Simulation summary

- α-cristobalite SiO₂(101) surface with 4.9 single silanol groups per nm², C atom (in C2H6GaO3; bonded to 2 H, O and Ga) of the adsorbed product of the step O-GaMe2* + O3 → O-GaMe(CH2-OOOH)* (earlier: GaMe3 binds at O-H and loses Me as CH4), at a coverage of 0.61/nm²: PBEsol ΔSCF on r²SCAN+rVV10 geometries (remark: its lab check passed, but had no case like this; the product may have lower forms) C 1s binding energy (referenced to the vacuum level of the adsorbate-free surface, calibrated to one measured line) 290.80 eV
- bare (1̄11) surface of monoclinic HfO₂, C atom (in C4F5; bonded to 2 F and C) of reacted hexafluorobutadiene (split into C4F5 (on Hf and O) and F (on Hf)), at a coverage of 0.76/nm²: HSE06 ΔSCF on r²SCAN+rVV10 geometries (remark: its lab check passed, but had no case like this; other products may be lower; less sure, as electrons probably drifted into a level that the hole pulls down) C 1s binding energy (referenced to the vacuum level of the adsorbate-free surface, calibrated to one measured line) 295.83 eV
- bare Ir(111), C atom (bonded to 2 H, C and Al, and to Ir of the surface) of intact adsorbed AlEt3, coverage 0.98 per nm²: RPBE ΔSCF on r²SCAN+rVV10 geometries (remark: its lab check passed, but had no case like this; partly dissociated, with a bond stretched by over 18%) C 1s binding energy (referenced to the Fermi level, calibrated to one measured line) 284.03 eV
- Mo(110) with half a monolayer of O adsorbed at three-fold hollows in a (2×1) pattern, C atom (bonded to 3 H and C; C-C 1.52 Å; one of 2 alike) of intact adsorbed GaEt3, at a coverage of 0.89/nm²: r²SCAN ΔSCF on r²SCAN+rVV10 geometries (remark: its lab check passed, but had no case like this; at best metastable, as a reacted form is lower) C 1s binding energy (referenced to the Fermi level, calibrated to one measured line) 283.79 eV
- Ru(0001) with one hcp-bound O atom per four top-layer Ru atoms (2×2 periodicity), C atom (in C3H7ClSi; bonded to 2 H, C and Si) of reacted Si(nPr)Cl3 (split into C3H7ClSi (on O and Ru) and 2 × Cl (on Ru)), at a coverage of 0.99/nm²: PBEsol ΔSCF on r²SCAN+rVV10 geometries (remark: its lab check passed, but had no case like this; other products may be lower) C 1s binding energy (referenced to the Fermi level, calibrated to one measured line) 283.79 eV
- clean Si(100)-p(2×2) with buckled dimers, C atom (bonded to O and Mo; C-O 1.14 Å, C-Mo 2.07 Å; one of 3 alike) of intact adsorbed Mo(CO)6, at a coverage of 0.85/nm²: PBEsol ΔSCF on r²SCAN+rVV10 geometries (remark: its lab check passed, but had no case like this; at best metastable, as a reacted form is lower; less sure, as electrons probably drifted into a level that the hole pulls down) C 1s binding energy (referenced to the vacuum level of the adsorbate-free surface, calibrated to one measured line) 292.07 eV
- amorphous Al₂O₃ with a surface OH density of 7.2 nm⁻², C atom (in a molecule with no bond to the surface; bonded to H, C and S; one of 2 alike) of intact adsorbed thiophene, at a coverage of 0.90/nm²: r²SCAN ΔSCF on r²SCAN+rVV10 geometries (remark: its lab check passed, but had no case like this; one small patch, and a learned potential made the glass; the surface is metastable, as it has a lower form; a bond of the surface opens) C 1s binding energy (referenced to the vacuum level of the adsorbate-free surface, calibrated to one measured line) 289.88 eV
- NH₂/NH-terminated β-Si₃N₄(0001) with 6.0 NH₂ nm⁻² and 6.0 NH nm⁻², C atom (in C2H4O; bonded to H, O and C, and to N of the surface) of reacted MeCHO (turned into C2H6NO (with NH2 from the slab, on Si)), at a coverage of 0.67/nm²: r²SCAN ΔSCF on r²SCAN+rVV10 geometries (remark: its lab check passed, but had no case like this; other products may be lower) C 1s binding energy (referenced to the vacuum level of the adsorbate-free surface, calibrated to one measured line) 291.12 eV